Simulation summary

Compound	Space group	Method	Remark	Formation energy [eV per atom]	experiment
Cu3Si	P4/mmm	r2SCAN meta-GGA	-	0.1	Cu3Si (phase not stated): formation enthalpy = -0.0352 eV/atom
HfPdCu intermetallic	I4mm, no. 107	DFT (PBEsol)	-	-0.5	-
Ni5CuAl4 intermetallic	P4/mmm, no. 123	SCAN	doubtful: it includes the strain energy of another functional's geometry	-0.6	-
cadmium zinc selenide Cd3ZnSe4	I-42m, no. 121	revTPSS	doubtful: it includes the strain energy of another functional's geometry	-0.6	-
sodium calcium lanthanum fluoride NaCaLaF6	P3, no. 143	PET-MAD-S 1.6 (machine-learned potential)	-	-4.1	-
AlB2-type zirconium boride	-	rev-vdW-DF2	-	-1.1	formation enthalpy = -323 kJ/mol, or -1.12 eV/atom (298 K)
sodium bismuth sulfide Na3BiS4	I-42m, no. 121	r²SCAN+SOC	-	-0.7	-
sodium magnesium arsenide NaMgAs	P4/nmm, no. 129	DFT (PBEsol)	-	-0.6	-
molybdenum niobium antimonide Mo2NbSb	P4_2/mmc, no. 131	optB88-vdW	doubtful: it includes the strain energy of another functional's geometry	0.1	-
V8Pt intermetallic	I4/mmm, no. 139	r²SCAN+SOC	-	-0.2	-
BaCaZnBi2 intermetallic	Cmc2_1, no. 36	DFT (PBEsol)	-	-0.7	-
InGaAl2Sb4	Cm	r2SCAN meta-GGA	-	-0.2	-
MgLaAg2Al intermetallic	I-4m2, no. 119	optB88-vdW	-	-0.3	-
Zr2PdAu intermetallic	Fm-3m, no. 225	WC	-	-0.6	-
BaSiSe3	C2/m	MS-PBEl	-	-1.2	-
NaK3N4Br2	Cm, no. 8	BEEF-vdW	doubtful: it includes the strain energy of another functional's geometry	-0.8	-
palladium copper antimonide PdCu4Sb	F-43m, no. 216	r²SCAN+rVV10	-	0.0	-
potassium actinium lanthanum sulfide K2AcLaS4	P2/m, no. 10	SOGGA	-	-1.9	-
Ca5Mg intermetallic	P-62m, no. 189	mBEEF	-	0.0	-
In6BP4As3	R3m	DFT (PBEsol)	-	0.0	-
In2PSb	R3m, no. 160	DFT-LDA	doubtful: it includes the strain energy of another functional's geometry	-0.1	-
AgCuGa2 intermetallic	I4/mmm, no. 139	HSE06 hybrid DFT	doubtful: it includes the strain energy of another functional's geometry	0.0	-
Pt3Ag2Cu intermetallic	P-3m1, no. 164	r²SCAN+rVV10	-	-0.1	-
zirconium nickel silicide ZrNi2Si2	I4/mmm, no. 139	DFT (PBEsol)	-	-0.9	-